Computed values

Formula  Symmetry  Method  Remark  Result
CuZnIn intermetallic  F$\bar{4}$3m  DFT-LDA  without LO-TO splitting  highest zone-center phonon 197 cm-1
SrHg$_{2}$In$_{2}$ intermetallic  I4/mmm  MACE-MPA-0 (machine-learned potential)  -  formation energy -0.33 eV/atom